K2NbCl6 (P4/mnc), Br substituting for Cl (1-fold site), 1 in 24 by r²SCAN+SOC → near-Fermi-level density of states (DOS, window half-width ≈ 0.4 eV) 0.783 states/eV per atom
Sr2RuRhGe2 (P-4m2, no. 115) by LDA → near-Fermi-level density of states (DOS, window half-width ≈ 0.4 eV) 0.551 states/eV per atom
TaIrNiZn (I-4m2), Cu substituting for Ir, 1 in 8 by PBEsol → near-Fermi-level density of states (DOS, window half-width ≈ 0.4 eV) 0.540 states/eV per atom
Ir4Cu3O12 (Im-3, no. 204), gold incorporated on the copper sublattice (AuCu), substitution level 1/6 by PBEsol → near-Fermi-level density of states (DOS, window half-width ≈ 0.4 eV) 0.727 states/eV per atom
NbW2SSe5 (Cm) by LDA → near-Fermi-level density of states (DOS, window half-width ≈ 0.4 eV) 0.363 states/eV per atom
Zr3TaWC5 (Cm) by r²SCAN+SOC → near-Fermi-level density of states (DOS, window half-width ≈ 0.4 eV) 0.252 states/eV per atom
Y2Ge3 (Immm), neutral Ge vacancy (9-fold site), 25-atom cell by HSE06 → near-Fermi-level density of states (DOS, window half-width ≈ 0.4 eV) 0.296 states/eV per atom
Ge3Bi2Te6 (Cm), I substituting for Te (site 4 of 6), 1 in 18 by LDA → near-Fermi-level density of states (DOS, window half-width ≈ 0.4 eV) 0.337 states/eV per atom